DFT results

compound, space group, system, method, remark, result
orthorhombic Zr-Rh-Ni-Ir compound Zr₂Rh₄NiIr, "Cmmm, orthorhombic", -, r²SCAN, -, average volume per atom 14.9 Å3/atom
triclinic strontium hafnium vanadium oxide (Sr₂HfVO₆), "P1̄, triclinic", -, PBE+U, -, maximum local spin moment 0.980 μ_B
MgMnSn2O6, R3, -, HSE06, -, average electron effective mass 0.29 m₀
tetragonal zirconium molybdenum silicide (Zr₂MoSi₂), "P4/mbm, tetragonal", +5.4% shear strain between [110] and [001], r²SCAN, -, average DOS within approximately ±0.2 eV of the Fermi level 0.342 states/eV per atom; strain energy per atom 21.56 meV per atom; shear component of the stress tensor 7.433 GPa
SeOCl2, P21/m, at 1.5 GPa, r2SCAN+D3(BJ), -, median optical transition energy 5.914 eV
tetragonal Cs₂PbF₂Br₄, "I4/mmm, tetragonal", -, PET-MAD-S 1.6 (machine-learned potential), -, lowest Γ-point phonon frequency excluding acoustic modes (imaginary reported as negative) -38.07 1/cm
rhombohedral Sr-Mg-Ni-Sn compound SrMgNi₄Sn₂, "R3̄m, rhombohedral", -, WC, doubtful: it includes the strain energy of another functional's geometry, ΔEf -0.17 eV per atom
AuGaTeSe, P4mm, on the lattice of AuInTeSe, TPSS, -, average DOS within approximately ±0.2 eV of the Fermi level 0.468 states/eV per atom
rhombohedral hafnium tantalum vanadium oxide (HfTaV₂O₆), "R3, rhombohedral", -, WC, not the ground state, total magnetic moment per atom 0.49 μB/atom
trigonal calcium yttrium sulfide (Ca₂YS₃), "P3̄m1, trigonal", -, PBEsol, -, lowest Γ-point phonon frequency excluding acoustic modes (imaginary reported as negative) 121.1 1/cm
orthorhombic Ga₄Al₃P₃As₄, "Imm2, orthorhombic", -, PBEsol, -, direction-averaged hole mass mh (harmonic mean) 0.217 m₀
tetragonal Ni-Au compound Ni₄Au₅, "I4/mmm, tetragonal", -, WC, doubtful, DOS spin polarization near EF -62.01 %
tetragonal Nb-Ti-Mo-Co compound NbTiMoCo, "P4mm, tetragonal", on the lattice of HfTiMoCo, r²SCAN, -, average DOS within approximately ±0.2 eV of the Fermi level 0.780 states/eV per atom; average Fermi velocity 2.447 10⁵ m/s
cubic Sc-Pd-Cu compound Sc₂PdCu, "Fm3̄m, cubic", -, PET-OMAD-S (machine-learned potential), -, ΔEf -0.60 eV per atom
tetragonal Ac₂HfN₂S₂, "I4/mmm, tetragonal", -, PBEsol, -, elastic Debye temperature θD 340.9 K
tetragonal cesium thallium lithium bromide (CsTlLi₂Br₄), "I4̄2m, tetragonal", -, HSE06, without LO-TO splitting, highest Γ-point phonon frequency 235 1/cm